{"formula": "monoclinic Co₂Mg₅La₄", "sg": "P2/m", "xc": "r²SCAN", "mean Bader charge on lanthanum atoms [e]": 0.88, "mean Bader charge on magnesium atoms [e]": 0.01, "mean Bader charge on cobalt atoms [e]": -1.79}
{"formula": "monoclinic Ti₃ZrHf₂N₆", "sg": "C2/m", "xc": "r²SCAN", "interband ε2 at 0.5 eV": 87, "interband ε2 at 0.75 eV": 22, "interband ε2 at 1 eV": 9.3, "interband ε2 at 1.25 eV": 5.8, "interband ε2 at 1.5 eV": 4.6, "interband ε2 at 2 eV": 2.7}